r2SCAN+rVV10//rev-vdW-DF2 gives the elementary step CH₂CHCCH₂* + * → CH₂CHCCH* + H* on Mo(110) (remark: the same calculation in rev-vdW-DF2 missed its lab check) an E_a from the adsorbed reactant of 0.28 eV.
rev-vdW-DF2 predicts that the elementary step CH₂NH* + * → CH₂N* + H* on Ru(0001) (remark: this method missed its lab check) has an E_a from the adsorbed reactant of 0.73 eV and a transition-state energy referenced to the vapour-phase reactant of -1.22 eV.